Calculated properties

PBE run on IrCo (space group R-3m), -1.6% biaxial strain in the (0001) plane finished: calculated E_gap = 0.0 eV
r2SCAN run on monoclinic ordered YSc₀.₅In₁.₅N₃ (space group C2), uniaxial [001] strain of +0.8% finished: calculated E_gap = 1.8 eV
HSE06@PBE run on orthorhombic CdAl₂Se₂Te₂ (space group Ama2), ordering with C2 symmetry, 50% of pairs unlike finished: calculated E_gap = 1.4 eV
r²SCAN+D3(BJ) run on WMoSe2Te2 (space group P-6m2) finished: calculated E_gap = 0.4 eV
WC run on antiperovskite Sc₃BPb finished: calculated E_gap = 0.0 eV
PBE run on rhombohedral Sc₂LuAlO₆ (space group R3), constrained to the Sc₂BiAlO₆ lattice finished: calculated E_gap = 4.2 eV
HSEsol run on KLaTi2O6 (space group Amm2) finished: calculated E_gap = 3.5 eV
PBE run on HfS2, sheet finished: calculated E_gap = 1.3 eV